Computed values

Q: What does DFT-r2SCAN give for cubic Pb3K [Pm-3m, #221]?
A: The net magnetization is 0.00 μB/atom.

Task: estimate the DFT-r2SCAN result for trigonal AlNi2 [P-3m1, #164].
Answer: net magnetization 0.00 μB/atom